Simulation summary

Task: estimate the r2SCAN result for the (2-1-13) surface of bismuth gold scandium sulfide (Bi16AuSc15S48) (R3, #146).
Answer: surface energy 0.52 J/m2

Task: estimate the r²SCAN+rVV10 result for the (111) surface of intermetallic Ba5In4Bi5 (P4nc, #104).
Answer: surface energy 0.59 J/m2

Task: estimate the r2SCAN result for the (112) surface of intermetallic Nb12InSn3 (Pmmm, #47).
Answer: surface energy 2.01 J/m2

Task: estimate the r²SCAN+rVV10 result for the (30-31) surface of intermetallic Cs3K (P63/mmc, #194).
Answer: surface energy 0.10 J/m2

Task: estimate the r2SCAN result for the (111) surface of C27 Si26 Zr1 (F-43m, #216) (remark: may be polar).
Answer: surface energy 3.65 J/m2

Q: What does r2SCAN give for the (102) surface of GdB2O4F (P21/c)?
A: The surface energy is 0.70 J/m2.

Task: estimate the r²SCAN+rVV10 result for the (01-12) surface of α-titanium(III) oxide.
Answer: surface energy 1.50 J/m2

Task: estimate the r²SCAN+rVV10 result for the (110) surface of zirconium nickel antimonide (Zr3Ni3Sb4) (I-43d, #220) (without spin polarization).
Answer: surface energy 1.59 J/m2

Q: What does PBEsol give for the (11-21) surface of palladium boride (Pd7B3) (P63mc, #186)?
A: The surface energy is 1.84 J/m2.

Task: estimate the r2SCAN result for the (111) surface of intermetallic Ca2Pt2Ga (C2/c, #15).
Answer: surface energy 1.07 J/m2

Task: estimate the r2SCAN result for the (114) surface of BaMg8Hg15Cd8S32 (I-4) (remark: perhaps lowered by a distortion).
Answer: surface energy 0.44 J/m2

Q: What does r2SCAN give for the (010) surface of Ca1 O4 Y1 (Cm, #8)?
A: The surface energy is 0.97 J/m2.

Task: estimate the r²SCAN+rVV10 result for the (110) surface of Ca4 N2 S1 (I41/amd, #141) (remark: may be polar).
Answer: surface energy 1.07 J/m2

Q: What does r2SCAN give for the (110) surface of TaGa3 (I4/mmm)?
A: The surface energy is 1.27 J/m2.

Task: estimate the r²SCAN+rVV10 result for the (124) surface of magnesium cadmium telluride (MgCd3Te4) (Amm2, #38).
Answer: surface energy 0.40 J/m2

Task: estimate the PBEsol result for the (10-11) surface of vanadium gallium carbide (V5Ga2C3) (R-3m, #166).
Answer: surface energy 2.49 J/m2